amorphous In-Ga oxide (In:Ga = 3:1), O atom (neighbours Ga at 1.84 Å (which has 4 O), In at 2.11 Å (5 O), In at 2.21 Å (6 O); 2.57 Å from the defect) at an O vacancy (charge 0; the missing O was bonded to 2 In and 2 Ga; nearest metals Ga at 1.8 Å, In at 1.9 Å, Ga at 2.2 Å, In at 2.7 Å and Ga at 3.3 Å) by r²SCAN with half a core hole (remark: such values missed their lab check; a learned potential made the glass; it may ionize in a larger cell) -> defect-induced shift of the same atom's O K-edge onset -0.08 eV, O K-edge NEXAFS centroid shift referenced to the same atom without the defect -0.04 eV
amorphous In-Ga-Zn oxide (In:Ga:Zn = 2:1:2), O atom (neighbours Zn at 1.93 Å (which has 4 O), Zn at 1.98 Å (4 O), Zn at 2.00 Å (4 O), In at 2.11 Å (5 O); 2.29 Å from the defect) at an O vacancy (charge +2; the missing O was bonded to 1 Ga and 3 Zn; nearest metals Ga at 1.8 Å, Zn at 2.0 Å, Zn at 2.2 Å, Zn at 2.7 Å and In at 3.6 Å) by r²SCAN with half a core hole (remark: such values missed their lab check; a learned potential made the glass) -> defect-induced shift of the same atom's O K-edge onset 0.21 eV, O K-edge NEXAFS centroid shift referenced to the same atom without the defect -0.20 eV